| compound | system | method | remark | result |
|---|---|---|---|---|
| a 4-atom Mg cluster on Si(100)-(2×1), with one H on each dimer atom | lowest form found, unreacted with the surface | DFT-PBEsol | the same calculation in r2SCAN+rVV10 missed its lab check; the intact adatom is only metastable; rests on an intact structure that is metastable against reacting with the surface | cluster binding energy per atom vs. separated adatoms on the surface (positive = bound) 0.31 eV; adatom detachment energy (one atom, final state an isolated adatom) 0.55 eV |
| Nb 4-atom cluster supported on TiN(111) with a complete O layer occupying the next layer of N sites | lowest-lying isomer found, unreacted with the support | RPBE | the same calculation in r2SCAN+rVV10 missed its lab check; rests on an intact structure that is metastable against reacting with the surface; an idealized termination | cluster binding energy per atom vs. separated adatoms on the surface (positive = bound) -0.11 eV; formation energy per metal atom (reference: bulk metal) 1.78 eV; binding energy per atom relative to free atoms (positive = bound) 4.60 eV |
| 2-atom Ru cluster on θ-TaN(0001) with a full layer of NH in the sites of the next N | lowest-lying isomer found, unreacted with the support | RPBE | the same calculation in r2SCAN+rVV10 missed its lab check; the intact adatom is only metastable; rests on an intact structure that is metastable against reacting with the surface; an idealized termination | cluster binding energy per atom vs. separated adatoms on the surface (positive = bound) 0.58 eV; adatom detachment energy (one atom, final state an isolated adatom) 1.16 eV |
| Fe_3 cluster on the clean wurtzite ZnO(10-10) surface | lowest-lying isomer found, unreacted with the support | rev-vdW-DF2 | the same calculation in r2SCAN+rVV10 missed its lab check; rests on an intact structure that is metastable against reacting with the surface | cluster binding energy per atom vs. separated adatoms on the surface (positive = bound) 0.82 eV; adatom detachment energy (one atom, final state an isolated adatom) 1.59 eV; formation energy per metal atom (reference: bulk metal) 1.80 eV; binding energy per atom relative to free atoms (positive = bound) 3.24 eV |
| 4-atom Mg cluster on bare NiSi(010), in the setting Pnma, whose b is the shortest axis | lowest-lying isomer found, unreacted with the support | RPBE | the same calculation in r2SCAN+rVV10 missed its lab check; a larger cell may hold a lower, longer shape; the thin slab distorts; the surface is metastable, as it has a lower form | cluster binding energy per atom vs. separated adatoms on the surface (positive = bound) -0.17 eV; adatom detachment energy (one atom, final state an isolated adatom) -0.60 eV; formation energy per metal atom (reference: bulk metal) -0.49 eV; binding energy per atom relative to free atoms (positive = bound) 1.83 eV; reaction energy for dissociation into adsorbed fragments of 2 and 2 atoms -0.61 eV |
| a 2-atom Sb cluster on Mo(110), with half a layer of O in threefold hollows (2×1) | lowest form found, including any reaction with the surface | RPBE | the same calculation in r2SCAN+rVV10 missed its lab check; it reacts with the surface, and a lower structure may well be missing | cluster binding energy per atom vs. separated adatoms on the surface (positive = bound) 0.29 eV; binding energy per atom relative to free atoms (positive = bound) 2.83 eV |
| cluster of 4 Re atoms on the bare GaN(10-10) surface | lowest-lying isomer found, unreacted with the support | r2SCAN+rVV10 | this method missed its lab check; rests on an intact structure that is metastable against reacting with the surface | cluster binding energy per atom vs. separated adatoms on the surface (positive = bound) 1.80 eV; adatom detachment energy (one atom, final state an isolated adatom) 2.73 eV; reaction energy for dissociation into adsorbed fragments of 2 and 2 atoms 2.29 eV |
| cluster of 4 In atoms on the bare GaAs(110) surface | lowest-lying isomer found, unreacted with the support | HSE06+D3(BJ)//r2SCAN+rVV10 | the same calculation in r2SCAN+rVV10 missed its lab check; the flat form isn't level | cluster binding energy per atom vs. separated adatoms on the surface (positive = bound) 0.27 eV; binding energy per atom relative to free atoms (positive = bound) 2.40 eV; reaction energy for dissociation into adsorbed fragments of 2 and 2 atoms 0.63 eV |
| cluster of 2 Mo atoms on the bare InP(110) surface | putative global minimum, including any reaction with the surface | r2SCAN+rVV10 | this method missed its lab check; an atom lies within the surface; the lowest form lies wholly beneath the top layer; it reacts with the surface, and a lower structure may well be missing | cluster binding energy per atom vs. separated adatoms on the surface (positive = bound) 0.65 eV; formation energy per metal atom (reference: bulk metal) 1.64 eV; binding energy per atom relative to free atoms (positive = bound) 4.35 eV |
| a 2-atom Sb cluster on hydroxylated α-Al2O3(0001), with 15.3 bridging OH per nm² | lowest form found, unreacted with the surface | rev-vdW-DF2 | the same calculation in r2SCAN+rVV10 missed its lab check; the flat form isn't level | cluster binding energy per atom vs. separated adatoms on the surface (positive = bound) 1.32 eV; adatom detachment energy (one atom, final state an isolated adatom) 2.64 eV; binding energy per atom relative to free atoms (positive = bound) 1.93 eV |
| cluster of 3 manganese atoms on the bare (001) face of C54 TiSi2 | lowest-lying isomer found, unreacted with the support | DFT-PBEsol | the same calculation in r2SCAN+rVV10 missed its lab check; rests on an intact structure that is metastable against reacting with the surface; the thin slab distorts; the surface is metastable, as it has a lower form | cluster binding energy per atom vs. separated adatoms on the surface (positive = bound) 0.62 eV; adatom detachment energy (one atom, final state an isolated adatom) 1.01 eV; binding energy per atom relative to free atoms (positive = bound) 3.70 eV |
| Zn_3 cluster on α-cristobalite SiO2(101) with 4.9 single silanols per nm² | lowest-lying isomer found, unreacted with the support | r2SCAN+rVV10 | this method missed its lab check | cluster binding energy per atom vs. separated adatoms on the surface (positive = bound) 0.16 eV; adatom detachment energy (one atom, final state an isolated adatom) 0.34 eV; formation energy per metal atom (reference: bulk metal) 1.37 eV; binding energy per atom relative to free atoms (positive = bound) 0.32 eV |
| cluster of 3 magnesium atoms on hydroxylated monoclinic HfO2(-111) with terminal and bridging OH densities of 2.3 and 2.3 per nm² | lowest-lying isomer found, unreacted with the support | DFT-PBEsol | the same calculation in r2SCAN+rVV10 missed its lab check | cluster binding energy per atom vs. separated adatoms on the surface (positive = bound) 0.30 eV; formation energy per metal atom (reference: bulk metal) 0.76 eV; binding energy per atom relative to free atoms (positive = bound) 0.95 eV |
| Pt_n cluster (n = 3) adsorbed on a 1T-phase PtSe2 monolayer | lowest-lying isomer found, unreacted with the support | DFT-PBEsol | the same calculation in r2SCAN+rVV10 missed its lab check; rests on an intact structure that is metastable against reacting with the surface | cluster binding energy per atom vs. separated adatoms on the surface (positive = bound) 0.58 eV; adatom detachment energy (one atom, final state an isolated adatom) 1.11 eV; formation energy per metal atom (reference: bulk metal) 2.16 eV |
| a 4-atom Mg cluster on bare ZrN(100) | lowest form found, unreacted with the surface | r2SCAN+rVV10 | this method missed its lab check | cluster binding energy per atom vs. separated adatoms on the surface (positive = bound) 0.45 eV; formation energy per metal atom (reference: bulk metal) 0.08 eV; binding energy per atom relative to free atoms (positive = bound) 1.73 eV; reaction energy for dissociation into adsorbed fragments of 2 and 2 atoms 0.89 eV |